At the a dielectric-dependent hybrid + SOC level, β-Ga2O3/β-In0.25Ga1.75O3 on β-AlIn0.25Ga0.75O3(−201) (remark: this method failed a lab check: barrier for holes) shows a hole barrier from the first layer into the second of -0.156 eV.

According to r2SCAN+rVV10 with HSE06 band edges, monolayer Sb₂Te₃ supported on Ag(111) (remark: this method failed a lab check: a barrier's change between two contacts, against spectra) has an electron barrier of -0.287 eV and a hole barrier of 1.02 eV.

At the r²SCAN level, TiY on amorphous Al2O3 (remark: a learned potential made the glass) shows a work function of the parted electrode of 2.96 eV and a unrelaxed work of separation of 3.81 J/m².

At the r2SCAN+rVV10 with HSE06 band edges level, monolayer Bi2Se3 on TiN(110) (remark: the sheet didn't stay whole; this method failed a lab check: a barrier's change between two contacts, against spectra) shows a hole barrier of 1.43 eV.